First-principles data

When Rb2SCl4I2 [I4/mmm] is calculated with PBEsol, the hole mass (harmonic mean over directions) is 0.155 m_e, the shear modulus (Hill average) is 7.97 GPa, the Young's modulus (Hill average) is 20.74 GPa and the Poisson's ratio (Hill average) is 0.301. We ran TASK on NaBaCaAgBr6 [R3] (remark: doubtful) and found that its hole mass (harmonic mean over directions) is 3.433 m_e. We ran r2SCAN+D3(BJ)-ATM on MgZnGeSiP4 [I-4] and found that its hole mass (harmonic mean over directions) is 0.342 m_e, its highest zone-centre vibration of the computed cell is 467.7 cm⁻¹ and its energy of mixing from Zn2GeSiP4 and Mg2GeSiP4 in the I-4 structure is 17.57 meV/atom. We ran LDA on HSbS2 [C2/m] (remark: doubtful) and found that its hole mass (harmonic mean over directions) is 0.840 m_e. When AlIn3O4F4 [P3m1] is calculated with HSE06, the hole mass (harmonic mean over directions) is 3.892 m_e, the shear modulus (Hill average) is 39.17 GPa, the Young's modulus (Hill average) is 106.2 GPa, the highest zone-centre vibration of the computed cell is 688.4 cm⁻¹, the Poisson's ratio (Hill average) is 0.356 and the longitudinal speed of sound in a polycrystal is 5.953 km/s. We ran rMS-RPBEl on Ba4SSe3 [Pmmm] and found that its hole mass (harmonic mean over directions) is 0.584 m_e. We ran LDA on BaSrBi2B2S8 [Cm] and found that its hole mass (harmonic mean over directions) is 0.558 m_e. When K2Mg2PAs [P4mm] is calculated with PBEsol (remark: doubtful), the hole mass (harmonic mean over directions) is 0.670 m_e. When CaICl [C2/m] is calculated with HSE06+D3(BJ) (remark: doubtful), the hole mass (harmonic mean over directions) is 1.121 m_e. When Sr2Mg2SeS3 [Pmm2] is calculated with r²SCAN, the hole mass (harmonic mean over directions) is 0.606 m_e and the highest zone-centre vibration of the computed cell is 378.1 cm⁻¹. When CuGaTeS [Cc] is calculated with LDA, the hole mass (harmonic mean over directions) is 0.209 m_e, the shear modulus (Hill average) is 33.86 GPa, the Young's modulus (Hill average) is 88.22 GPa, the highest zone-centre vibration of the computed cell is 334.2 cm⁻¹, the Poisson's ratio (Hill average) is 0.303 and the longitudinal speed of sound in a polycrystal is 4.628 km/s. We ran HSE06 on Pb4SnS3TeSe [Imm2] and found that its hole mass (harmonic mean over directions) is 0.138 m_e. We ran HSE06 on Cu2MnZrSe4 [Fmm2] and found that its hole mass (harmonic mean over directions) is 1.330 m_e and its largest spin moment on one atom is 4.533 μB. When SrYAgSe3 [Cmcm] is calculated with r2SCAN+D3(BJ)-ATM, the hole mass (harmonic mean over directions) is 0.473 m_e. We ran PBEsol on K2SnSeTe [P21/m] and found that its hole mass (harmonic mean over directions) is 0.384 m_e, its shear modulus (Hill average) is 7.05 GPa, its Young's modulus (Hill average) is 18.30 GPa, its highest zone-centre vibration of the computed cell is 216.7 cm⁻¹, its Poisson's ratio (Hill average) is 0.298 and its longitudinal speed of sound in a polycrystal is 2.644 km/s. We ran r²SCAN on RbGaGe [P63/mmc] and found that its hole mass (harmonic mean over directions) is 0.057 m_e. We ran PBEsol on BeCaSSe [P3m1] and found that its hole mass (harmonic mean over directions) is 1.109 m_e. When HgZn4Se4Te [Imm2] is calculated with PBEsol (remark: doubtful: the gap is so narrow that the bands may be inverted), the hole mass (harmonic mean over directions) is 0.479 m_e. We ran LDA (VWN) on La2O2Te [P-3m1] and found that its hole mass (harmonic mean over directions) is 0.544 m_e. We ran r²SCAN on Na2TlGaSe6 [Cm] (remark: doubtful: the gap is so narrow that the bands may be inverted) and found that its hole mass (harmonic mean over directions) is 0.188 m_e. We ran r²SCAN on Si5GeS12 [C2] (remark: doubtful) and found that its hole mass (harmonic mean over directions) is 2.865 m_e. When InGa3S2Te4 [P1] is calculated with TASK, the hole mass (harmonic mean over directions) is 0.543 m_e. When YSbO4 [I41/a] is calculated with r2SCAN+D3(BJ) (remark: doubtful), the hole mass (harmonic mean over directions) is 4.271 m_e. We ran r²SCAN on Rb2Pt [Fm-3m] (remark: doubtful) and found that its hole mass (harmonic mean over directions) is 6.341 m_e.